First-principles data

Crystal, Space group, Method, Result
TaCuLi2S4, Pmn2_1, r2SCAN shifted to the HSE06 gap, long-wavelength limit of the optical refractive index n∞ 2.43; electronic part of the relative permittivity (εel) 5.90; index of refraction at 589 nm 2.68; optical anisotropy Δn in the long-wavelength limit 0.212; Δn at 589 nm 0.349; Abbe number 5.5
BeLiKH4, P2_1/m, DFT-r2SCAN, electron m* at 4° relative to the a–b plane normal 0.91 m_e; electron effective mass along [010] 1.3 m_e; electron effective mass along a direction 4° from [100] 1.4 m_e
Al3PtY3Ge2, P-62m, DFT-r2SCAN, N(EF) with SOC 0.44 per eV per atom
Ca3Mg7Cu2, R-3m, DFT-r2SCAN, Drude plasma energy ħΩ_p 4.80 eV; r.m.s. Fermi speed 6.37 ×10⁵ m/s; figure of merit ρ0λ 14.8 ×10⁻¹⁶ Ω m²; minimum plasma energy ħω_p 4.35 eV; Drude plasma energy (maximum over directions) 5.58 eV; resistivity scaling figure of merit ρλ for the best axis 11.6 ×10⁻¹⁶ Ω m²
U2Am3O10, C2/m, r2SCAN+U, heat of formation -3.50 eV per atom
Ir5Y2GeB2, P4/mbm, DFT-r2SCAN, density of electronic states at εF 0.24 per eV per atom
Zn3Au2Mg3, Cmcm, DFT-r2SCAN, width of the hyperbolic region 0.00 eV; interband ε2 averaged over 800–2500 nm 62
Bi2Sr3Te2S4, R-3m, r2SCAN+rVV10, calculated minimum direct energy gap 1.32 eV; calculated Eg (with SOC) 0.44 eV